Calculated properties

1. missing oxygen atom near the interface of o-Hf0.5Zr0.5O2(100) on a-SiO2, 3.0 Å from interface 2 on the o-Hf0.5Zr0.5O2 side, site with 2 Hf and 1 Zr neighbours: HISS (remark: one site in one model; not converged with the cell's size; the same calculation in HSE06 missed its lab check) position of the +1/0 level above the valence-band top of orthorhombic Hf0.5Zr0.5O2 5.27 eV